First-principles data

Formula & Symmetry & System & Theory & Remark & Interatomic distance of the Al-Al neighbours stretched most by the load at 17.5% strain in shear [angstrom] & Interatomic distance of the Al-Al neighbours stretched most by the load at 21% strain in shear [angstrom] & Interatomic distance of the Al-Al neighbours stretched most by the load at 24.5% strain in shear [angstrom] \\
\hline
aluminum & Fm-3m & (111)[11-2] shear with a fixed superimposed hydrostatic pressure of 8 GPa, other stresses relaxed to their hydrostatic values, stress and strain in excess of the hydrostatic preload & r2SCAN & past the first instability in r2SCAN & 3.018 & 3.079 & 3.137 \\